Calculated properties

At the r²SCAN+rVV10 on rescaled rev-vdW-DF2 geometries level, subsurface interstitial O under the TiN(100) surface (1.4 O atoms/nm², most stable site up to 2.15 Å deep) (remark: the same calculation in rev-vdW-DF2 missed its lab check on pure metals; a host atom moved far off its site) shows an E_abs (O reference: H2O(g) − H2(g), exothermic if < 0) of 2.77 eV and an energy relative to adsorbed O of 3.52 eV. At the rev-vdW-DF2 level, S absorbed interstitially beneath the Si/Ti mixed-terminated (131) surface of C54-type TiSi2 (lattice constants a < b < c, 1.4 S per nm², energetically preferred site at 2.15–4.3 Å depth) (remark: this method missed its lab check on pure metals; a host atom moved far off its site; metastable, as a structure with a displaced host atom lies over 1 eV lower) shows an E_abs (S reference: H2S(g) − H2(g), exothermic if < 0) of 2.42 eV and an energy relative to adsorbed S of 4.78 eV. At the r²SCAN+rVV10 on rescaled rev-vdW-DF2 geometries level, subsurface boron occupying an interstitial position in Si-terminated NiSi2(111) (B coverage of 2.0 atoms/nm², most favorable site 2.58 to 5.16 Å beneath the surface) (remark: the same calculation in rev-vdW-DF2 missed its lab check on pure metals) shows a solution energy of boron with respect to gaseous BH3 less 3/2 H2 (exothermic negative) of 2.55 eV and an energy relative to adsorbed B of 1.59 eV. According to r²SCAN+rVV10 on rescaled rev-vdW-DF2 geometries, a subsurface H interstitial in TiSi(210) (Si/Ti termination) (axes b < c < a, 1.0 H atoms/nm², most stable site up to 2.15 Å deep) (remark: the same calculation in rev-vdW-DF2 missed its lab check on pure metals) has a reaction energy ΔE for 1/2 H2(g) → absorbed H (ΔE < 0 exothermic) of -0.17 eV and an energy relative to adsorbed H of 0.10 eV. At the RPBE on rescaled rev-vdW-DF2 geometries level, Mo(111) with subsurface interstitial B (B coverage of 1.9 atoms/nm², most favorable site 2.15 to 4.3 Å beneath the surface) (remark: the same calculation in rev-vdW-DF2 missed its lab check on pure metals) shows a solution energy of boron with respect to gaseous BH3 less 3/2 H2 (exothermic negative) of 0.48 eV and an energy relative to adsorbed B of 1.35 eV. According to rev-vdW-DF2, subsurface interstitial N under the Ru(10-11) surface (1.5 N atoms/nm², most stable site 2.15 to 4.3 Å deep) (remark: this method missed its lab check on pure metals) has a solution energy of nitrogen with respect to gaseous NH3 less 3/2 H2 (exothermic negative) of 2.39 eV and an energy relative to adsorbed N of 2.73 eV. According to r²SCAN+rVV10 on rescaled rev-vdW-DF2 geometries, subsurface phosphorus occupying an interstitial position in Si-terminated PtSi(011) (axes b < a < c, 1.3 P atoms/nm², most stable site 2.37 to 4.73 Å deep) (remark: the same calculation in rev-vdW-DF2 missed its lab check on pure metals; metastable, as a structure with a displaced host atom lies lower) has a solution energy of phosphorus with respect to gaseous PH3 less 3/2 H2 (exothermic negative) of 3.28 eV and an energy relative to adsorbed P of 3.55 eV. According to r²SCAN+rVV10 on rescaled rev-vdW-DF2 geometries, H in a subsurface interstitial site of stepped Rh(211) (most stable subsurface site within 2.15 Å of the surface, 1.4 H per nm²) (remark: the same calculation in rev-vdW-DF2 missed its lab check on pure metals; the slab may have a lower magnetic state) has a reaction energy ΔE for 1/2 H2(g) → absorbed H (ΔE < 0 exothermic) of 0.15 eV and an energy relative to adsorbed H of 0.85 eV. According to RPBE on rescaled rev-vdW-DF2 geometries, Ti(0001) with subsurface interstitial O (most stable subsurface site within 2.15 Å of the surface, 1.9 O per nm²) (remark: the same calculation in rev-vdW-DF2 missed its lab check on pure metals; magnetic, but relaxed without spin) has an E_abs (O reference: H2O(g) − H2(g), exothermic if < 0) of -2.21 eV and an energy relative to adsorbed O of 1.08 eV. According to rev-vdW-DF2, interstitial C in the subsurface of Al-terminated θ-CuAl2(001) (C coverage of 1.4 atoms/nm², most favorable site 2.15 to 5 Å beneath the surface) (remark: this method missed its lab check on pure metals) has a C incorporation energy referenced to gaseous CH4 minus 2 H2 (negative means exothermic) of 2.47 eV and an energy relative to adsorbed C of 0.38 eV. According to rev-vdW-DF2, subsurface interstitial F under the Nb(110) surface (1.6 F atoms/nm², most stable site 2.15 to 4.3 Å deep) (remark: this method missed its lab check on pure metals) has an energy of absorption per F atom from HF gas, releasing ½ H2 gas (negative for exothermic uptake) of 0.81 eV and an energy relative to adsorbed F of 2.85 eV. According to rev-vdW-DF2, subsurface interstitial C under the Ni-terminated δ-Ni2Si(100) surface (axes b < a < c, 1.9 C atoms/nm², most stable site up to 2.15 Å deep) (remark: this method missed its lab check on pure metals; the clean slab may be magnetic) has a C incorporation energy referenced to gaseous CH4 minus 2 H2 (negative means exothermic) of 2.84 eV. At the r²SCAN+rVV10 on rescaled rev-vdW-DF2 geometries level, subsurface interstitial S under the Cu(100) surface (1.7 S atoms/nm², most stable site 2.15 to 4.3 Å deep) (remark: the same calculation in rev-vdW-DF2 missed its lab check on pure metals) shows an E_abs (S reference: H2S(g) − H2(g), exothermic if < 0) of 2.63 eV and an energy relative to adsorbed S of 4.67 eV. According to BEEF-vdW on rescaled rev-vdW-DF2 geometries, subsurface interstitial B under the Al-terminated NiAl(100) surface (1.5 B atoms/nm², most stable site up to 2.15 Å deep) (remark: the same calculation in rev-vdW-DF2 missed its lab check on pure metals; the clean slab may be magnetic; a host atom moved far off its site; metastable, as a structure with a displaced host atom lies lower) has a solution energy of boron with respect to gaseous BH3 less 3/2 H2 (exothermic negative) of 0.94 eV. According to r²SCAN+rVV10 on rescaled rev-vdW-DF2 geometries, subsurface interstitial H under the ferromagnetic Co(0001) surface (H coverage of 2.1 atoms/nm², most favorable site 2.15 to 4.3 Å beneath the surface) has a reaction energy ΔE for 1/2 H2(g) → absorbed H (ΔE < 0 exothermic) of 0.10 eV. At the BEEF-vdW on rescaled rev-vdW-DF2 geometries level, Ir(111) with subsurface interstitial H (H coverage of 1.7 atoms/nm², most favorable site 2.15 to 4.3 Å beneath the surface) shows a reaction energy ΔE for 1/2 H2(g) → absorbed H (ΔE < 0 exothermic) of 1.17 eV. At the r²SCAN+rVV10 on rescaled rev-vdW-DF2 geometries level, a subsurface F interstitial in CoSi2(110) (Co/Si termination) (most stable subsurface site within 2.15 Å of the surface, 1.2 F per nm²) (remark: the same calculation in rev-vdW-DF2 missed its lab check on pure metals) shows an energy of absorption per F atom from HF gas, releasing ½ H2 gas (negative for exothermic uptake) of 3.02 eV and an energy relative to adsorbed F of 4.32 eV.